rev-vdW-DF2 run on Ta(NH2)Br3* dissociation into TaBr3* + NH2* on the nitrogen-terminated (10-11) surface of ε-TaN (remark: an earlier saddle may be higher; further bonds break past the saddle) finished: breaking Ta-N bond distance at the TS = 3.60 angstrom, modulus of the imaginary harmonic frequency of the transition structure on a rigid slab = 107 cm^-1, net Bader charge on the adsorbate in the activated complex = -0.55 e, E_ZPE(TS) − E_ZPE(IS) = -0.04 eV
rev-vdW-DF2 run on the reaction Ta((CH3)3CN)(N(CH3)2)* → Ta(N(CH3)2)* + (CH3)3CN* on Si-terminated TaSi2(10-12) finished: breaking Ta-N bond distance at the TS = 3.22 angstrom, modulus of the imaginary harmonic frequency of the transition structure on a rigid slab = 37 cm^-1, net Bader charge on the adsorbate in the activated complex = -0.61 e, E_ZPE(TS) − E_ZPE(IS) = -0.03 eV